Computed values

| Formula | Space group | System | Theory | Result |
|---|---|---|---|---|
| FeSi-type PdAl | - | As-on-Al substitution (AsAl), 1 in 16 | HISS | DOS near E<sub>F</sub> (about ±0.4 eV) 0.142 states/eV per atom |
| Si<sub>2</sub>S<sub>3</sub>O | C2, monoclinic | - | hybrid DFT (HSE06) | calculated band-gap energy 4.55 eV |
| Hf<sub>3</sub>Co<sub>2</sub>Cu<sub>2</sub>Au | Ama2, orthorhombic | - | DFT (r2SCAN) | E<sub>form</sub> -0.28 eV per atom |
| HfZrS3Te | P2/m | Nb substituting for Hf (4-fold site), 1 in 4 | r²SCAN+D3(BJ) | a-axis length 6.375 Å; lattice constant b 3.679 Å; c-axis lattice parameter 12.61 Å; average of the 4 shortest interatomic distances from the doping site 2.506 Å; per-atom volume change ΔV/V<sub>0</sub> -1.765 % |